DFT results

According to r2SCAN+rVV10, CuZnGaSe3 (C2221) has a shear modulus μ of 31 GPa and an elastic modulus of 82 GPa.
According to DFT-r2SCAN, LiNbWO6 (P-421m) has a formation enthalpy of -2.58 eV per atom.
At the DFT-r2SCAN level, SmCu2Al (Pnma) (remark: 4f moments left out) shows a net magnetization of 0.00 μB per atom.
At the BEEF-vdW, on RPBE's structures level, the (131) surface of monoclinic Nb6C5 (C2/m) shows an adsorption energy ΔE_H calculated with the BEEF-vdW functional of -0.50 eV.